Formula & Space group & System & Theory & Remark & eQV_zz/h for ⁹⁵Mo [MHz] \\
\hline
tetragonal strontium titanate & I4/mcm, tetragonal & Mo replacing Ti, charge 0, spin 1, about C4h symmetry, nucleus: Mo with 6 O at 1.96 to 2.02 Å, part of the defect and with the most spin & PBEsol on HSE06 geometries & not checked against measurements; some of the distortion may be the host's own & 0.98 \\